Computed values

At the r2SCAN, harmonic level, pyrochlore Ho2Ge2O7 (element: Ho) shows an RMS displacement of Ho along one axis at 298 K (r2SCAN) of 0.069 Å.